Simulation summary

amorphous 1:1:2 indium-gallium-zinc oxide, In atom (bonded to 6 O at 2.07 to 2.52 Å), quenched structure 8, no defects; HSE06 on r2SCAN geometries (remark: such values missed their lab check, which had only other elements; a learned potential made the glass); ¹¹⁵In quadrupolar coupling constant C_Q 358 MHz
Si-terminated MnP-type RhSi(011) with one Si atom replaced by H at a depth of 4.2 Å, b < a < c setting, H off-centre in the vacancy, vacancy formation included; rev-vdW-DF2; height of the hydrogen atom over the uppermost atoms of the pristine surface -4.29 Å; Δr(H) relative to the lattice site 0.99 Å; distance from the hydrogen atom to its nearest rhodium neighbor 1.83 Å; H Bader charge -0.15 e; maximum host-atom displacement Δr_max 0.27 Å
gas-phase ligand-exchange TS for WHBr4 + BH3 → WH2Br3 + BH2Br, doublet manifold, reaction step 2 of 2; ωB97X-V; r(W–Br) of the scissile bond 2.74 Å; Mayer bond order of the reaction's scissile W–Br bond 0.45; r(B–H) of the scissile bond 1.72 Å; Mayer bond order of the reaction's scissile B–H bond 0.21; distance between the W and H atoms that become bonded in the reaction 1.70 Å; W-H Mayer bond order (bond formed by the reaction) 0.72
amorphous In-Ga-Zn oxide (In:Ga:Zn = 3:1:1), In atom (with a share of the trapped electrons; neighbours O at 2.12, 2.16, 2.18 and 2.44 Å; nearest metal Ga at 2.70 Å; 1.44 Å from the defect) at an O vacancy with one H 2.9 Å away (charge -1; as H on metal; the missing O was bonded to 2 In, 1 Ga and 1 Zn; the metals nearest to the vacant site are In at 1.4 Å, Ga at 1.7 Å, In at 2.5 Å, Zn at 2.5 Å and In at 3.6 Å); r2SCAN meta-GGA (remark: a learned potential made the glass; metals trap two of the electrons, and in HSE06 such forms are almost never as stable as charge +1); gain ΔNs in sphere-integrated s-state occupation, referenced to the same atom in the defect-free system 0.14
TiN (Fm-3m), ordered alloy with V substituting for 1 of 8 Ti atoms, neutral Ti7VN8 cell of symmetry Fm-3m, in tension along [100], other stresses relaxed; r2SCAN meta-GGA (remark: not checked against measurements; earlier instabilities weren't tested; the pure host has one before its peak; too small to tell from the k-mesh's error); change in ideal tensile strength relative to the pure host -0.1 %
orthorhombic Hf0.5Zr0.5O2(100)/amorphous Al2O3 stack, Al atom (bonded to 5 O at 1.79 to 1.90 Å; 2.3 Å from the defect's centre; 0.8 Å into the amorphous Al2O3 from the interface) at an O vacancy (charge -1; spin moment 1 μB; at the interface) in a stack; HSE06 ΔSCF (remark: atoms' shifts narrowly missed their lab check; one small model of the interface; the alloy is an ordered stand-in; the mean of any spin-split line; the frozen core made Al's shifts 12% off in test molecules); Al 2p core-electron binding energy shift (ΔCEBE), zeroed at the interior average of the amorphous Al2O3 film without the defect -0.87 eV
post-reaction complex of the silylation MoCl4 + Si2Cl6 → Mo(SiCl3)Cl3 + SiCl4 in the gas phase, triplet state; ωB97X-D3(BJ); distance between the Si and Cl atoms that become bonded in the reaction 2.02 Å; Si-Cl Mayer bond order (bond formed by the reaction) 1.22
w-AlN, Ge–Ge complex (Ge_Al–Ge_Al), charge -1, spin 1/2, about Cs symmetry, nucleus: Al with 4 N at 1.87 to 1.89 Å, 3.24 Å from the atom with the most spin, mean of 2 alike; DD-PBE0 on HSE06 geometries (remark: this charge is never the stable one; the isotropic part lacks core polarization); ²⁷Al isotropic hyperfine coupling constant 10.3 MHz; axial part b of the aluminum-27 hyperfine interaction (A∥ = A_iso + 2b) 1.59 MHz
amorphous 3:1:2 indium-gallium-zinc oxide, O atom (bonded to 2 In, 1 Ga and 1 Zn; 3.22 Å from the defect) at an O vacancy (charge 0; the missing O was bonded to 3 In; nearest metals In at 1.9 Å, In at 1.9 Å, In at 2.3 Å, Zn at 3.5 Å and Zn at 3.5 Å); LAK on r2SCAN geometries (remark: such values missed their lab check; a learned potential made the glass; the sign means little, as η is near 1); ¹⁷O quadrupolar coupling constant C_Q 1.71 MHz
rutile GeO2, Ag incorporated on the Ge sublattice (Ag_Ge), charge 0, spin 1/2, about D2h symmetry, nucleus: O with 2 Ge at 1.82 Å and 1 Ag at 2.05 Å, 2.05 Å from the atom with the most spin, mean of 2 alike; HSE06 hybrid DFT; Np↑ − Np↓ in the atom's PAW sphere 0.153 electrons
monoclinic HfO2(001) sandwiched between TaN(001) electrodes, Hf atom (bonded to 4 O at 2.01 to 2.10 Å, 1 H at 2.29 Å and 1 N at 2.43 Å; bonded to the added H; 2.5 Å into the monoclinic HfO2(001) from the electrode's outer plane) at interstitial H (1.8 Å into the monoclinic HfO2(001) from the electrode's outer plane) in a stack; PBEsol ΔSCF on r2SCAN geometries (remark: atoms' shifts narrowly missed their lab check; one small model of the interface; the stack has a lower, rebuilt form; without the defect, a final state screened by an electron from the metal, up to 1 eV under the poorly screened one; a final state screened by an electron from the metal, up to 1 eV under the poorly screened one; the frozen core made Hf's shifts 21% too large in test molecules); EB(Hf 4f, with defect) − EB(Hf 4f, same atom without defect) 0.45 eV; Hf 4f chemical shift due to initial-state effects, relative to the same atom in the defect-free system 0.33 eV; contribution of final-state screening to the hafnium 4f XPS shift compared with the same atom without the defect 0.12 eV
bare bixbyite In2O3(111), F atom (bonded to Mo; one of 4 alike) of intact adsorbed MoF6, coverage 0.56 per nm²; PBEsol ΔSCF on r2SCAN+rVV10 geometries (remark: not checked against measurements; partly dissociated, with a bond stretched by over 18%; at best metastable, as a reacted form is lower; a bond of the surface opens); F 1s core-level shift (CLS) from the line of F bound to Mo in gas-phase MoF6 -3.62 eV
SiMe3Cl adsorbed on bare amorphous Al2O3, adsorbed without dissociation, 0.90/nm²; r2SCAN+rVV10 (remark: one small patch, and a learned potential made the glass; at best metastable, as a reacted form is lower in r2SCAN+rVV10); deformation energy of the substrate 0.24 eV; deformation energy of the adsorbate 0.08 eV; adsorbate-surface interaction energy E_int at the adsorbed geometry -1.23 eV; Ec^nl contribution to E_ads -0.29 eV
m-HfO2, La–Cu complex (La_Hf–Cu_i), lowest-energy configuration for each charge state; DD-r2SCAN (remark: the supercell may bias an open shell's anisotropy; not checked against measurements); linear strain dependence of the formation energy under in-plane biaxial tension on (001), defect charge +1, Fermi level pinned at the valence band edge -386 meV/%; first derivative of the defect formation energy with respect to tensile strain, [100] uniaxial stress, q = +1, Fermi level pinned at the top of the valence band -160 meV/%
N on O's site near the interface of amorphous SiO2 on amorphous InGaZnO4 (model 2), 1.5 Å from interface 1 on the amorphous InGaZnO4 side; HSE06 hybrid DFT (remark: one site in one model; the defect moves or rebonds away from this site; includes a wider rearrangement of the stack; a lower state of another sort isn't counted; an unsure charge correction; this method missed its lab check); thermodynamic transition level ε(+5/+4) relative to the valence band maximum of amorphous InGaZnO4 1.48 eV
Mn_6 cluster on the clean Ta-terminated θ-TaN(0001) surface, lowest-energy non-flat-lying structure; DFT (PBEsol) (remark: the program warned about an electronic state; its magnetic state differs between methods); shortest Mn-Mn distance in the cluster 2.18 Å; nearest-neighbor distance to a surface Ta atom 2.45 Å; Q_Bader of the cluster -1.07 e; Hirshfeld net spin population N↑ − N↓ of the cluster 15.8 Bohr magnetons; cluster adhesion energy referenced to the unrelaxed gas-phase cluster in its supported shape (positive means bound) 14.39 eV